First-principles data

PET-OMAD-S+D3(BJ) (machine-learned potential) run on 1T-HfSe2 [P-3m1], -2.4% uniaxial strain along [11-20] finished: energy relative to the unstrained structure = 4.138 meV per atom, stress along the uniaxial loading direction (positive for tension) = -2.477 GPa
r²SCAN run on AlInLi2S3Se [P1], +1.6% (001) biaxial strain finished: energy relative to the unstrained structure = 1.381 meV per atom, direction-averaged in-plane stress σ_ip (positive for tension) = 0.611 GPa
PET-OMat-S (machine-learned potential) run on D019 InNi3, under uniaxial strain of -1.6% in the [1-100] direction finished: energy relative to the unstrained structure = 1.459 meV per atom, stress along the uniaxial loading direction (positive for tension) = -2.256 GPa
PBEsol run on InN [F-43m], +2% uniaxial strain along [110], other dimensions held finished: energy relative to the unstrained structure = 3.828 meV per atom, stress along the uniaxial loading direction (positive for tension) = 4.358 GPa
r²SCAN run on AlAs4In4P [R3m], under uniaxial strain of -2% in the [11-20] direction finished: energy relative to the unstrained structure = 2.999 meV per atom, stress along the uniaxial loading direction (positive for tension) = -1.809 GPa
PET-OMat-S (machine-learned potential) run on beta-Sn [I41/amd], +1.5% uniaxial strain along [110] finished: energy relative to the unstrained structure = 1.033 meV per atom, stress along the uniaxial loading direction (positive for tension) = 0.759 GPa
LDA run on Li2CdI4 [P-42m], -1.2% biaxial strain in the (001) plane finished: energy relative to the unstrained structure = 0.441 meV per atom, direction-averaged in-plane stress σ_ip (positive for tension) = -0.188 GPa
r²SCAN run on Ag2CdGeS4 [I-4], +2.25% (001) biaxial strain finished: energy relative to the unstrained structure = 3.201 meV per atom, direction-averaged in-plane stress σ_ip (positive for tension) = 0.976 GPa
PBEsol run on Cd3Te5Zn2 [R3m], under uniaxial strain of +3% in the [11-20] direction finished: energy relative to the unstrained structure = 3.908 meV per atom, stress along the uniaxial loading direction (positive for tension) = 1.310 GPa
r²SCAN run on GaLiPtZr [F-43m], +3% (001) biaxial strain finished: energy relative to the unstrained structure = 14.79 meV per atom, direction-averaged in-plane stress σ_ip (positive for tension) = 5.135 GPa
vdW-DF-C09 run on Pb4SSe2Te [R3m], +3% (11-20) biaxial strain finished: energy relative to the unstrained structure = 15.18 meV per atom, direction-averaged in-plane stress σ_ip (positive for tension) = 2.439 GPa
PET-OMAD-S (machine-learned potential) run on Al2InN6Sc2Y [Cm], +3% shear deformation between [001] and [010] finished: energy relative to the unstrained structure = 4.613 meV per atom, shear stress τ = 4.488 GPa